4H-SiC (space group P63mc), Sc on Si's site next to a vacancy of C, 4H polytype, charge -2, spin 1/2, on the hexagonal site of C and the quasi-cubic site of Si, about Cs symmetry, nucleus: C with 4 Si at 1.88 to 1.95 Å, 3.4 Å from the atom with the most spin, mean of 2 alike
functional: hybrid DFT (HSE06)
principal ¹³C hyperfine coupling constant of smallest magnitude: 52.0 MHz
intermediate-magnitude principal value of the ¹³C hyperfine tensor: 52.3 MHz
¹³C hyperfine tensor eigenvalue with the largest absolute value: 69.9 MHz
core contribution to A$_{iso}$(¹³C): -5.31 MHz

C (space group Fd-3m), Ag on C's site, charge +2, spin 1/2, about C3v symmetry, nucleus: C with 4 C at 1.52 to 1.55 Å, 2.25 Å from the atom with the most spin, mean of 3 alike
functional: hybrid DFT (HSE06)
principal ¹³C hyperfine coupling constant of smallest magnitude: 30.1 MHz
intermediate-magnitude principal value of the ¹³C hyperfine tensor: 30.4 MHz
¹³C hyperfine tensor eigenvalue with the largest absolute value: 46.4 MHz
core contribution to A$_{iso}$(¹³C): -4.83 MHz